Compound & Space group & System & Theory & Remark & Result \\
\hline
Ca3FeNb2O9 & P-3m1 & at 6 GPa & MS-B86bl & doubtful: the run may have ended in a false, metastable or unconverged electronic or spin state & N(E) within ~0.4 eV of E$_{F}$ 0.314 states/eV per atom; DOS spin polarization near E$_{F}$ 7.39 %; largest single-site spin moment (m$_{max}$) 2.384 Bohr magnetons \\
AgBaBiSr & F$\bar{4}$3m, no. 216 & +2% biaxial strain in the (111) plane, other dimensions held & DFT-LDA & - & computed electronic band gap 0.00 eV \\
AlIr$_{6}$Zn$_{5}$ & Immm, no. 71 & +2% uniaxial strain along [100] & r2SCAN meta-GGA & - & N(E) within ~0.4 eV of E$_{F}$ 0.659 states/eV per atom; elastic strain energy 4.673 meV per atom; uniaxial stress (tension positive) 5.581 GPa \\
CaK$_{2}$Se$_{2}$ & P$\bar{3}$m1, no. 164 & - & PBEsol+D3(BJ) & - & computed electronic band gap 1.98 eV \\
CaLaZn & I4mm, no. 107 & - & HSE06 hybrid DFT & - & N(E) within ~0.2 eV of E$_{F}$ 0.717 states/eV per atom; average Fermi velocity 3.633 10⁵ m/s \\
h-N$_{3}$W$_{2}$ & - & at 3 GPa & HSE03 & - & computed electronic band gap 0.00 eV \\
Ag$_{2}$Bi$_{2}$S$_{3}$Se$_{3}$Sr$_{2}$ & Pm, no. 6 & - & MACE-MPA-0 (machine-learned potential) & - & enthalpy of formation -0.86 eV/atom \\
BrSe$_{2}$ & C2/m, no. 12 & - & B1WC & - & computed electronic band gap 1.11 eV \\
Ag$_{2}$CuSc$_{3}$ & P$\bar{3}$m1, no. 164 & - & r2SCAN meta-GGA & - & enthalpy of formation -0.27 eV/atom \\
L10 HgPd & - & +3% shear strain between [100] and [001] & MACE-MPA-0 (machine-learned potential) & - & elastic strain energy 2.634 meV per atom; τ 1.558 GPa \\
Hf$_{2}$Mn$_{3}$Re & R$\bar{3}$m, no. 166 & - & r2SCAN meta-GGA & - & N(E) within ~0.2 eV of E$_{F}$ 0.533 states/eV per atom; DOS spin polarization near E$_{F}$ 47.13 %; Voigt–Reuss–Hill shear modulus 91.23 GPa; Hill Young's modulus E$_{H}$ 233.6 GPa; elastic stiffness c11 305.0 GPa; elastic stiffness c12 95.87 GPa \\
Mg$_{2}$N$_{4}$SiSn & I$\bar{4}$, no. 82 & -1.5% biaxial strain in the (001) plane & MACE-MPA-0+D3(BJ) (machine-learned potential) & - & mean atomic volume 12.2 A^3/atom \\
WMoRuCo5 & C2 & -2.4% uniaxial strain along [010] & DFT (PBEsol) & - & N(E) within ~0.4 eV of E$_{F}$ 0.906 states/eV per atom; elastic strain energy 9.450 meV per atom; uniaxial stress (tension positive) -10.91 GPa \\
Cl$_{4}$I$_{2}$K$_{2}$Te & I4/m, no. 87 & - & PET-OMat-S (machine-learned potential) & - & mean atomic volume 37.8 A^3/atom \\
AsB$_{3}$In$_{2}$N$_{4}$ & Imm2, no. 44 & +1.5% biaxial strain in the (001) plane & DFT-LDA & doubtful: the k-mesh, or the interpolation on it, may be too coarse & N(E) within ~0.2 eV of E$_{F}$ 0.232 states/eV per atom \\
CoAl6Ge2 & P-62m & P-62m order with 42% unlike pairs & LAK & doubtful: it includes the strain energy of another functional's geometry & energy measured from that of the P$\bar{6}$2m ordering with an unlike-pair fraction of 50% 165.0 meV per atom \\